Computed values

Calculations on TiZrS4 in P2/m with PBEsol+DMFT yield a long-time d-shell moment in the paramagnet (maximum over sites) of 0.019 μ_B and a largest instantaneous d-electron local moment of 1.427 μ_B.